[r2SCAN] In2Ta2NbS6 (R32): elastic constant (C11) = 149 GPa, elastic constant (C12) = 37.3 GPa, elastic constant (C13) = 6.3 GPa, elastic constant (C33) = 20.8 GPa, elastic constant (C44) = 11.7 GPa, elastic constant (C14) = 0.4 GPa
[r2SCAN+rVV10] Cs2UO2Br4 (P2_1/c): elastic constant (C11) = 20.3 GPa, elastic constant (C12) = 12.2 GPa, elastic constant (C13) = 10.8 GPa, elastic constant (C22) = 20.7 GPa, elastic constant (C23) = 9.2 GPa, elastic constant (C33) = 32.0 GPa
[r2SCAN+rVV10] BaInBi2 (C2/c): elastic constant (C44) = 16.7 GPa, elastic constant (C55) = 5.7 GPa, elastic constant (C66) = 13.0 GPa, elastic constant (C15) = -0.5 GPa, elastic constant (C25) = 0.6 GPa, elastic constant (C35) = 1.0 GPa
[r2SCAN] WRhB (Cmcm): elastic constant (C44) = 196 GPa, elastic constant (C55) = 223 GPa, elastic constant (C66) = 167 GPa
[r2SCAN+rVV10] C6H4BrNO (P21/c): elastic constant (C44) = 2.1 GPa, elastic constant (C55) = 1.7 GPa, elastic constant (C66) = 7.3 GPa, elastic constant (C15) = 1.5 GPa, elastic constant (C25) = 0.0 GPa, elastic constant (C35) = -0.4 GPa
[r2SCAN] SrCuZn (C2/m): elastic constant (C46) = 3.6 GPa
[r2SCAN+U] NiAu2AlO6 (C2/c): elastic constant (C44) = 43.7 GPa, elastic constant (C55) = 80.7 GPa, elastic constant (C66) = 111 GPa, elastic constant (C15) = 93.0 GPa, elastic constant (C25) = 12.8 GPa, elastic constant (C35) = 12.9 GPa
[r2SCAN] MnNi6In (P4/mmm): elastic constant (C11) = 245 GPa, elastic constant (C12) = 142 GPa, elastic constant (C13) = 146 GPa, elastic constant (C33) = 236 GPa, elastic constant (C44) = 119 GPa, elastic constant (C66) = 122 GPa
[r2SCAN] KH2PO3S (Cm): elastic constant (C46) = -1.8 GPa
[r2SCAN+U] Mn3O(SeO3)3 (C2/m): elastic constant (C44) = 32.8 GPa, elastic constant (C55) = 22.4 GPa, elastic constant (C66) = 21.6 GPa, elastic constant (C15) = -0.8 GPa, elastic constant (C25) = 4.1 GPa, elastic constant (C35) = -3.3 GPa
[r2SCAN] LaRhGa (Pnma): elastic constant (C44) = 39.6 GPa, elastic constant (C55) = 25.3 GPa, elastic constant (C66) = 39.7 GPa
[r2SCAN] La2Rh4Sn3Bi (P-4m2): elastic constant (C11) = 151 GPa, elastic constant (C12) = 82.8 GPa, elastic constant (C13) = 107 GPa, elastic constant (C33) = 141 GPa, elastic constant (C44) = 30.4 GPa, elastic constant (C66) = 24.3 GPa